Simulation summary

Task: estimate the SCAN result for cubic SnSc3 (space group Pm-3m, No. 221) (on the lattice of Ti3Sn).
Answer: density of states within about 0.2 eV of the Fermi level 1.473 states/eV per atom and mean Fermi velocity 2.255 10⁵ m/s

Task: estimate the BEEF-vdW result for orthorhombic Ga3Cd (space group Cmmm, No. 65).
Answer: density of states within about 0.2 eV of the Fermi level 0.404 states/eV per atom

Q: What does HSE06 give for cubic Ir2Ta (space group Fd-3m, No. 227)?
A: The density of states within about 0.2 eV of the Fermi level is 0.947 states/eV per atom.

Task: estimate the LDA result for tetragonal MnLaSiN (space group P4/nmm, No. 129) (-3.6% uniaxial strain along [001], other dimensions held).
Answer: density of states within about 0.2 eV of the Fermi level 0.420 states/eV per atom, spin polarisation near the Fermi level 30.19 %, largest spin moment on one atom 1.168 μB, magnetocrystalline anisotropy (positive for an easy axis) 0.037 meV/atom, magnetocrystalline anisotropy per volume (positive for an easy axis) 0.411 MJ/m³ and orbital moment of the most magnetic element 0.038 μB